{"compound": "Ti2NiCu", "space_group": "P2_1/m", "system": "+0.75% [001] uniaxial strain", "method": "DFT (PBE)", "density of states within about 0.2 eV of the Fermi level [states/eV per atom]": 0.664}
{"compound": "Ga3Al2P4As", "space_group": "Cm", "system": "+1% [001] uniaxial strain", "method": "PET-MAD-S 1.6+D3(BJ) (machine-learned potential)", "volume [Å³ per atom]": 21}
{"compound": "WSe2", "system": "2D sheet, biaxial strain ε_∥ = +2%", "method": "DFT (PBE)", "remark": "without LO-TO splitting", "top optical phonon [cm⁻¹]": 294}
{"compound": "ScGaN2", "space_group": "P4/mmm", "system": "using the ScInN2 cell parameters", "method": "DFT (PBE)", "elastic constant C44 [GPa]": 120.6}